DFT results

Formula & Symmetry & Case & Method & Remark & Result \\
\hline
As6 Ge1 Hg7 P6 Tc1 & R3 & - & r2SCAN+rVV10 & - & density 7.45 g/cm³; decomposition energy (negative if stable) 287 meV atom⁻¹; crystal binding energy relative to isolated atoms 2.49 eV atom⁻¹; DOS(E$_{F}$) 0.18 per eV per atom \\
Nb3 O8 Rb1 & P2$_{1}$/m & - & HSE & - & magnetic moment 0.0 μB/atom \\
Ag2MgSnO4 & C2/c & Pd on Ag's site & the study of a defect (r2SCAN+rVV10, against HSE06's band edges) & - & defect formation energy E$_{f}$ (E$_{F}$ at midgap, most favorable chemical potentials) 1.06 eV \\
Sr6NbO8 & Fm-3m & - & r²SCAN & - & surface oxygen vacancy formation energy 5.97 eV \\
spinel CdCr2Se4 & Fd-3m & - & r²SCAN & - & ΔE$_{f}$ -0.8 eV atom⁻¹ \\
Ca5 Ga1 Sb12 Zn12 & P$\bar{3}$1m & - & HSEsol & - & average volume per atom 25 A^3/atom \\
Fe1 Mn2 Pb1 Rh4 (001) surface & Pmmn & - & r²SCAN & - & work function φ 4.3 eV \\
As3 Cs1 Ge2 Mg2 Rh8 & P4/mmm & - & r²SCAN & - & ΔE$_{f}$ -0.6 eV atom⁻¹ \\
Ba2 Ge1 O6 Ti1 & Pm$\bar{3}$m & - & r2SCAN+rVV10 & - & magnetic moment 0.0 μB/atom \\
BaZnO2 & I-42d & - & r²SCAN & - & bulk modulus B 91 GPa \\
Mg1 O5 Si2 (010) surface & Pbam & - & r²SCAN & - & surface energy 0.3 J m-2 \\
Ca2 Mg1 Pd13 Si2 (001) surface & P4/mmm & - & r²SCAN & - & surface energy 1.3 J m-2 \\
Nb3S4 & P63/m & (10-10) surface & r²SCAN & - & surface energy 0.8 J m-2 \\
B2 Co1 Mn1 & Amm2 & - & r²SCAN & - & density 6.82 g/cm³; decomposition energy (negative if stable) 64 meV atom⁻¹; crystal binding energy relative to isolated atoms 5.40 eV atom⁻¹; DOS(E$_{F}$) 0.40 per eV per atom \\
half-Heusler ZrIrSb (331) surface & - & - & r²SCAN & may be polar & surface energy 1.9 J m-2 \\
H1 O5 Ti1 V1 & Cc & - & r2SCAN+U+rVV10 & - & calculated minimum direct energy gap 2.92 eV \\